[HSE06] W2CuCaO8 (P-1), O-site F (site 4 of 4), 1 in 32: calculated E_LUMO − E_HOMO = 0.000 eV, net spin magnetic moment per cell = 3 μ_B, maximum site-projected spin moment = 0.638 μ_B
[r2SCAN+rVV10] Al5Cu4Ni (P4/mmm): formation energy per atom = -0.29 eV atom⁻¹
[PBEsol] AuCr4GeC2 (P-6m2), Cr-site Co (site 2 of 2), 1 in 16: energy of substitution = 0.48 eV
[r2SCAN] β-molybdenum digermanide, Mo-site Mn, 1 in 9: N(E) within ~0.4 eV of E_F = 0.256 states/eV per atom, spin polarization near E_F = -8.69 %, net spin magnetic moment per cell = 2.815 μ_B, maximum site-projected spin moment = 3.208 μ_B
[WC] Sn2CaK2S4 (C2/m), (100) face, 13.0 Å film: E_vac − E_CBM = 2.75 eV
[HSE06] In8Al2AsPSb8 (C222): density = 5.303 g/cc, nearest-neighbor distance averaged over all atoms = 2.719 Å, cell parameter a = 6.357 Å, unit-cell parameter b = 31.81 Å, c = 6.357 Å, mean bond length at the P site for 4-fold coordination = 2.619 Å
[HSE06] ordered Ta0.5Nb1.5C (Pmn21), (100) face, 9.2 Å film: work function = 3.22 eV
[PBEsol] BaTiO3 (Amm2): calculated largest energy gap near the Fermi level = 2.148 eV, calculated E_LUMO − E_HOMO = 2.148 eV; vs experimental value: BaTiO3 (tetragonal, P4mm): band gap 3.3 eV
[PBEsol] ZnIr2Sc3 (P4/mmm), (110) face, 4.5 Å film: surface formation energy = 1.56 J m-2
[HSE06] NbCaO3 (R3c), Ca-site Fe, 1 in 6: maximum site-projected spin moment = 3.123 μ_B
[PBEsol] CuPdBaSi (R3m), (11-20) face, 8.4 Å film: surface formation energy = 0.98 J m-2
[r2SCAN] Y2Se3 (diyttrium triselenide) (C2/m), neutral Y vacancy (site 2 of 3), 30-atom cell: calculated largest energy gap near the Fermi level = 1.823 eV, calculated E_LUMO − E_HOMO = 0.000 eV
[r2SCAN] Sr2RaF6 (I4/mmm), (100) face, 4.2 Å film: E_vac − E_CBM = 0.75 eV
[PET-MAD-S 1.6 (machine-learned potential)] Sn4Ir (P4/nbm): Voigt–Reuss–Hill shear modulus = 39.28 GPa, VRH-averaged elastic modulus E = 98.26 GPa, c11 = 127.1 GPa, c12 = 43.39 GPa, c13 = 40.14 GPa, c33 = 95.68 GPa
[PBEsol] GaCuMg2Se4 (I-42m), Se-site As, 1 in 20: energy of substitution = 2.02 eV
[r2SCAN+SOC] VMo6 (R-3m), (0001) surface, 12.6 Å film: N(E) within ~0.2 eV of E_F = 0.799 states/eV per atom
[r2SCAN] AuAg7Ti4 (I4mm) (remark: doubtful: the cell and its end members may not have kept one structure): mixing energy relative to TiAg2 and TiAu2 in the P4/nmm structure = 14.28 meV per atom
[PET-OMat-S (machine-learned potential)] Cu2SiSe3 (Imm2), neutral Se vacancy (next to 3 Cu and 1 Si), 30-atom cell, from the pure elements: formation energy E_f = 2.00 eV
[optB88-vdW] Nb2Ti2ZrN5 (I4mm): N(E) within ~0.2 eV of E_F = 0.414 states/eV per atom
[HSE06] Pt3W (Pmmn), (001) face, 9.7 Å film: N(E) within ~0.2 eV of E_F = 0.470 states/eV per atom
[HSE03] AlPd4Ti3 (Pmma), neutral Ti vacancy (site 3 of 3), 32-atom cell: N(E) within ~0.4 eV of E_F = 0.495 states/eV per atom, spin polarization near E_F = 24.76 %, net spin magnetic moment per cell = 9.903 μ_B, maximum site-projected spin moment = 1.056 μ_B
[HSE06] Al2Rh3Mo (P4/mmm), Rh-site Fe (13-fold site), 1 in 12: energy of substitution = 2.18 eV
[r2SCAN+D3(BJ)-ATM+SOC] ordered Cd0.5Zn0.5S0.75Te0.25 (R3m), Te-site I, 1 in 4: energy of substitution = 0.54 eV
[r2SCAN] Au2AsPO8 (P-4) (remark: doubtful): conduction-band effective mass = 6.16 m_e